DFT results

bare Rh(111), surface Rh atom (bonded to 9 Rh, and to O of the adsorbate; 0.1 Å above the adsorbate-free surface's top heavy atom; one of 3 alike) beside intact adsorbed Si(OEt)4, coverage 1.01 per nm² by r2SCAN ΔSCF on r2SCAN+rVV10 geometries (remark: its lab check passed, but had no case like this) => core-level Rh 3d5/2 binding energy (from the Fermi level, calibrated to one measured line) 306.89 eV, core-level Rh 3d5/2 binding-energy shift (relative to the substrate's own line) -0.33 eV, initial-state part of the Rh 3d5/2 shift (relative to the substrate's own line) -0.36 eV, final-state (screening) part of the Rh 3d5/2 shift (relative to the substrate's own line) 0.03 eV